DFT results

Q: What does PBEsol ΔSCF on r2SCAN+rVV10 geometries give for an N atom (in C6H18N3Zr; bonded to 2 C and Zr, and to Hf of the surface; one of 2 alike) of reacted Zr(NMe2)4 (split into C6H18N3Zr (on Hf and O) and C2H7N (with H from the slab, with no bond to the surface)) on OH-terminated m-HfO₂(-111) (terminal OH: 2.3 nm⁻², bridging OH: 2.3 nm⁻²) (areal coverage of 0.76 per square nanometer) (remark: its lab check passed, but had no case like this; other products may be lower)?
A: The N 1s binding energy (referenced to the vacuum level of the adsorbate-free surface, calibrated to one measured line) is 403.16 eV.

Task: estimate the PBEsol ΔSCF on r2SCAN+rVV10 geometries result for an N atom (bonded to H, C and N) of intact adsorbed 1,2,4-triazole on (0001) surface of ruthenium with every fcc hollow occupied by one hydrogen atom (areal coverage of 0.99 per square nanometer) (remark: its lab check passed, but had no case like this).
Answer: binding energy E_b of the nitrogen 1s level with respect to the Fermi energy after calibration to one experimental line 401.29 eV

Q: What does HSE06 ΔSCF on r2SCAN+rVV10 geometries give for an N atom (in C12H31MoN4; bonded to 2 C and Mo; N-C 1.45 to 1.46 Å, N-Mo 1.96 Å) of the adsorbed product of the step O-H* + Mo(NtBu)2(NMe2)2 → O-Mo(NtBu)(NHtBu)(NMe2)2* on hydroxylated α-cristobalite SiO₂(101) (single silanols, 4.9 OH/nm²) (areal coverage of 0.61 per square nanometer) (remark: its lab check passed, but had no case like this; the product may have lower forms)?
A: The N 1s binding energy (referenced to the vacuum level of the adsorbate-free surface, calibrated to one measured line) is 403.83 eV.

Q: What does HSE06 ΔSCF on r2SCAN+rVV10 geometries give for a surface N atom (bonded to 2 Si, and to F of the adsorbate; accepting an H bond from O; 1.4 Å below the adsorbate-free surface's top heavy atom) beside reacted F2 (split into HF (with H from the slab, with no bond to the surface) and F (on N)) on β-Si₃N₄ (0001) facet functionalized with OH at 6.0/nm² and NH at 6.0/nm² (areal coverage of 0.67 per square nanometer) (remark: its lab check passed, but had no case like this; the surface is metastable, as it has a lower form; other products may be lower; less sure, as electrons probably drifted into a level that the hole pulls down)?
A: The N 1s binding energy (referenced to the vacuum level of the adsorbate-free surface, calibrated to one measured line) is 405.58 eV and the XPS chemical shift of N 1s from the substrate component is 2.68 eV.

Q: What does PBEsol ΔSCF on r2SCAN+rVV10 geometries give for an N atom (in C6H18HfN3; bonded to 2 C and Hf, and to Mo of the surface) of reacted Hf(NMe2)4 (split into C6H18HfN3 (on Mo and O) and C2H6N (on Mo)) on 0.5 ML O(3-fold hollow)/Mo(110)-(2×1) (areal coverage of 0.89 per square nanometer) (remark: its lab check passed, but had no case like this; other products may be lower)?
A: The binding energy E_b of the nitrogen 1s level with respect to the Fermi energy after calibration to one experimental line is 398.41 eV.

Task: estimate the r2SCAN ΔSCF on r2SCAN+rVV10 geometries result for an N atom (bonded to 2 C and Ta; N-C 1.44 to 1.46 Å, N-Ta 2.05 Å) of intact adsorbed Ta(NMe2)5 on bare TiN(100) (coverage 0.86 per nm²) (remark: its lab check passed, but had no case like this; the hole is probably overscreened in this small cell).
Answer: binding energy E_b of the nitrogen 1s level with respect to the Fermi energy after calibration to one experimental line 398.67 eV, XPS chemical shift of N 1s from the substrate component 1.45 eV and final-state term of ΔE_B(N 1s) relative to the substrate peak 0.90 eV

Task: estimate the RPBE ΔSCF on r2SCAN+rVV10 geometries result for an N atom (bonded to 3 F, and to Ir of the surface) of intact adsorbed NF3 on (111) surface of iridium with 25% of its fcc hollows occupied by oxygen in a 2×2 superstructure (areal coverage of 0.98 per square nanometer) (remark: its lab check passed, but had no case like this; at best metastable, as a reacted form is lower).
Answer: binding energy E_b of the nitrogen 1s level with respect to the Fermi energy after calibration to one experimental line 404.93 eV

Q: What does r2SCAN ΔSCF on r2SCAN+rVV10 geometries give for an N atom (bonded to 2 H and N, and to Al of the surface) of intact adsorbed N2H4 on a-Al₂O₃ (7.2 OH/nm²) (areal coverage of 0.90 per square nanometer) (remark: one small patch, and a learned potential made the glass; the surface is metastable, as it has a lower form)?
A: The N 1s binding energy (referenced to the vacuum level of the adsorbate-free surface, calibrated to one measured line) is 407.07 eV.

Q: What does PBEsol ΔSCF on r2SCAN+rVV10 geometries give for an N atom (in C10H31N5Ta; bonded to 2 C and Ta, and to Ga of the surface) of reacted Ta(NMe2)5 (turned into C10H31N5Ta (with H from the slab, on Ga and O)) on amorphous InGaZnO4 with 6.9 OH per nm² (coverage 0.86 per nm²) (remark: its lab check passed, but had no case like this; one small patch, and a learned potential made the glass; the surface is metastable, as it has a lower form; other products may be lower)?
A: The N 1s binding energy (referenced to the vacuum level of the adsorbate-free surface, calibrated to one measured line) is 403.51 eV.

Q: What does PBEsol ΔSCF on r2SCAN geometries give for an N atom (bonded to 6 Ti at 2.10 to 2.18 Å; 3.6 Å into the electrode from the electrode's outer plane) in a stack of m-HfO₂(001) with TiN(111) top and bottom electrodes (remark: atoms' shifts narrowly missed their lab check; one small model of the interface)?
A: The binding energy of the nitrogen 1s core level from the Fermi energy, calibrated using one experimental line is 397.33 eV, the relative N 1s binding energy (mean line inside the electrode set to zero) is 0.00 eV, the initial-state N 1s binding-energy shift with respect to the average line position in the electrode interior is 0.00 eV and the final-state effect on the nitrogen 1s binding energy relative to the average inside the electrode is 0.00 eV.